Simulation summary

* Y-Mg-Ir-Pd compound Y₃Mg₃IrPd₂ (P6̄2m, hexagonal): r²SCAN electric field gradient Vzz at Pd 5.40 ×10²¹ V/m², EFG asymmetry (Pd) 0.00, Pd quadrupolar coupling constant CQ (absolute value) 86.2 MHz, max. NQR freq. (Pd) 25.9 MHz
* C₁₂H₂₀Ca₂CuN₆O₂₂ (P1̄, triclinic): r2SCAN+U+rVV10 nearest-neighbour bond length d(Ca–O) 2.30 Å